Formula  System  Functional  r_max(C–N), adsorbate-internal bonds [Å]
Ni(iPr-amd) adsorbed on Ni/Si-terminated NiSi(010) (axes b < a < c)  iPr-amd: N,N'-diisopropylacetamidinate  rev-vdW-DF2  1.51